crystal, symmetry, theory, result
Ni13Co20Tm15, F-43m, r2SCAN, calculated density 10.65 g cm⁻³; formation energy with respect to competing phases 42 meV atom⁻¹; N(EF) 0.71 per eV per atom
Zr8Si8Sb3AsTe4, Cmm2, r2SCAN, calculated density 6.45 g cm⁻³; formation energy with respect to competing phases 47 meV atom⁻¹; cohesive energy of the solid 5.03 eV/atom; N(EF) 0.28 per eV per atom